Simulation summary

At the Boltzmann equation in r2SCAN+U level, Ag2CrGaO4 (P2/m) (remark: without scattering by spins) shows a lattice thermal conductivity anisotropy κ_max/κ_min at 300 K (r2SCAN+U, BTE) of 1.96, a r2SCAN+U BTE phonon thermal conductivity κph in the direction of poorest heat conduction at 300 K of 18.65 W/(m·K) and a κl,avg at T = 300 K from r²SCAN+U of 25.78 W/(m·K).

At the DFT (r2SCAN) level, ZnGeF6 (zinc hexafluorogermanate) (R-3) shows a lattice contribution to the thermal conductivity at 300 K, maximized over direction (Boltzmann equation, r2SCAN functional) of 7.05 W/(m·K).

According to a fit to the RPA's screening (on r2SCAN's bands), AsCuGeS (Pmn2_1) has an inverse screening length of 1.24 Å⁻¹.

According to DFT (r2SCAN), Tl2Te3 (Cc) has a shear modulus of 6 GPa and a modulus of elasticity of 17 GPa.